Formula; Space group; Theory; Mean distance from Na to its 6 nearest neighbours [Å]; Mean distance from Li to its 6 nearest neighbours [Å]
LiNa2S6Y3; #12; PBEsol; 2.844; 2.804